Formula & Symmetry & Theory & Result & lab value \\
\hline
ZnNbOCl4 & Cm & r²SCAN+rVV10 & density ρ 3.47 g/cm³; signed distance to the hull of all other phases (positive above) 17 meV/atom; energy of cohesion 4.17 eV/atom & - \\
CaC6 & P63/mmc & r2SCAN & density ρ 2.58 g/cm³; signed distance to the hull of all other phases (positive above) 36 meV/atom; energy of cohesion 6.89 eV/atom; electronic density of states at the Fermi level N(E_F) 0.21 per eV per atom & - \\
LiBa2AgAs2 & P-6m2 & r²SCAN+rVV10 & density ρ 5.50 g/cm³; signed distance to the hull of all other phases (positive above) 1 meV/atom; energy of cohesion 3.63 eV/atom & - \\
tetrarooseveltite (BiAsO4) & - & r2SCAN & density ρ 7.61 g/cm³; signed distance to the hull of all other phases (positive above) -136 meV/atom; energy of cohesion 4.18 eV/atom & density = 7.64 g/cm³ (tetrarooseveltite, scheelite type, from X-ray cell) \\
CrOBr & Pmmn & r²SCAN+rVV10 & density ρ 4.73 g/cm³; signed distance to the hull of all other phases (positive above) 63 meV/atom; energy of cohesion 4.49 eV/atom & - \\
PdZr3S6 & P31m & r2SCAN & density ρ 4.36 g/cm³; signed distance to the hull of all other phases (positive above) -1 meV/atom; energy of cohesion 5.51 eV/atom & - \\
LiPtAs & F-43m & r2SCAN & density ρ 9.27 g/cm³; signed distance to the hull of all other phases (positive above) 145 meV/atom; energy of cohesion 3.92 eV/atom; electronic density of states at the Fermi level N(E_F) 0.48 per eV per atom & - \\
NaBiF4 & P3 & rev-vdW-DF2 & density ρ 6.38 g/cm³; signed distance to the hull of all other phases (positive above) -28 meV/atom & - \\
GeS & C2/m & r²SCAN+rVV10 & density ρ 3.67 g/cm³; signed distance to the hull of all other phases (positive above) 33 meV/atom; energy of cohesion 3.84 eV/atom & GeS (Pnma): cohesive energy = 715 kJ/mol (heats of formation); GeS (amorphous): density = 3.31 g/cm³ (red-brown form, specific gravity) \\
Tl2HgGeS4 & I-42m & r2SCAN & density ρ 6.62 g/cm³; energy of cohesion 2.96 eV/atom & - \\
PbPdF6 & R-3 & r²SCAN+rVV10 & density ρ 6.04 g/cm³; signed distance to the hull of all other phases (positive above) 31 meV/atom; energy of cohesion 3.54 eV/atom & - \\
BaSn(BO3)2 & Pa-3 & r²SCAN+rVV10 & density ρ 5.31 g/cm³; energy of cohesion 6.11 eV/atom & - \\
Sn(SeO3)2 & P-3 & r2SCAN & density ρ 4.49 g/cm³; signed distance to the hull of all other phases (positive above) 50 meV/atom; energy of cohesion 3.91 eV/atom & Sn(SeO3)2 (α, cubic, Pa-3): density = 4.534 g/cm³ (single crystal, calculated from X-ray cell) \\
TlAlMo2O8 & P-3m1 & r2SCAN & density ρ 4.63 g/cm³; signed distance to the hull of all other phases (positive above) -13 meV/atom; energy of cohesion 5.56 eV/atom & - \\
Tl3InCl4 & R-3m & r²SCAN+rVV10 & density ρ 6.64 g/cm³; signed distance to the hull of all other phases (positive above) 25 meV/atom; energy of cohesion 3.02 eV/atom & - \\
Pt3HgTl2 & P6/mmm & r2SCAN & density ρ 15.35 g/cm³; signed distance to the hull of all other phases (positive above) 20 meV/atom; energy of cohesion 3.75 eV/atom; electronic density of states at the Fermi level N(E_F) 0.40 per eV per atom & - \\